HSE run on diamond cubic Si (space group Fd-3m), Au on Si's site next to interstitial Fe, charge -1, spin 2, about Cs symmetry, nucleus: Si with 4 Si at 2.33 to 2.36 Å, 4.74 Å from the atom with the most spin, mean of 2 alike (remark: the ground state is unsure; the isotropic part lacks core polarization) finished: ²⁹Si principal hyperfine coupling constant (smallest in magnitude) = -8.50 MHz, middle principal silicon-29 HFC value by magnitude = -8.71 MHz, silicon-29 hyperfine interaction along the principal axis of strongest coupling = -13.3 MHz